Task: estimate the DFT-HSE06 result for Ca₄Bi₂O (space group I4/mmm) (shear strain of +3.6% between the [001] and [100] directions).
Answer: avg. NN distance r_NN 2.718 Å, distance from bismuth to the closest atom in its first coordination shell 3.251 Å and longest center-to-vertex distance in the Bi coordination polyhedron 3.384 Å